[r2SCAN, intrinsic part, bands filled at 300 K] NaInO (C2/m): spin-Hall conductivity (SHC) at the r²SCAN level = 1 ħ/e S/cm, σ_SH (r2SCAN, spin ∥ spin current) = 8 ħ/e S/cm